Q: What does vdW-DF-cx give for Al1 Fe1 La2 O6 (P4/mmm) (remark: doubtful)?
A: The largest spin moment on one atom is 2.232 μB.

Task: estimate the r2SCAN result for Ba3Ni2WO9 (P63/mmc).
Answer: largest spin moment on one atom 1.190 μB

Q: What does PBE give for ordered MnS0.5Te0.5 (Pm)?
A: The largest spin moment on one atom is 3.761 μB.

Task: estimate the HSEsol result for Cr1 Mo3 N4 (C2/m) (at 15 GPa).
Answer: largest spin moment on one atom 2.133 μB

Task: estimate the r2SCAN result for Fe3 Li2 Nb1 O8 (Cc).
Answer: largest spin moment on one atom 4.090 μB

Task: estimate the PBE+U result for FeZnGeO4 (Pnma).
Answer: largest spin moment on one atom 3.750 μB

Q: What does PBE give for Al2 B2 C1 Mn5 (R-3m)?
A: The largest spin moment on one atom is 1.940 μB.

Task: estimate the PBE+U result for Mn3 O8 Sc2 (Cmce).
Answer: largest spin moment on one atom 3.830 μB

Q: What does r2SCAN give for a 2D slab of MnCl2 (manganese(II) chloride) (on the lattice of CoCl2)?
A: The largest spin moment on one atom is 4.426 μB.

Q: What does PBE give for a 2D slab of VS2 (vanadium disulfide) (on the lattice of MoS2)?
A: The largest spin moment on one atom is 0.881 μB.

Task: estimate the r2SCAN result for Fe2TiO4 (iron orthotitanate) (I41/amd).
Answer: largest spin moment on one atom 3.610 μB
In experiments on Fe2TiO4 (phase not stated), the ordered moment is 4.2 μB (for Fe, 4.2 K).

Q: What does r2SCAN give for Li6 Mn5 O10 (P1)?
A: The largest spin moment on one atom is 4.460 μB.

Q: What does PBE give for Ba1 Fe2 O6 Ti1 (R3) (on the lattice of BaFe2HfO6)?
A: The largest spin moment on one atom is 3.723 μB.

Q: What does PBE give for LiCo7O8 (R-3m)?
A: The largest spin moment on one atom is 2.530 μB.

Q: What does PBEsol give for Ag1 Cr1 P2 Se6 (C2)?
A: The largest spin moment on one atom is 2.708 μB.

Task: estimate the r2SCAN result for Co1 Ge2 Na1 O6 (C222).
Answer: largest spin moment on one atom 2.990 μB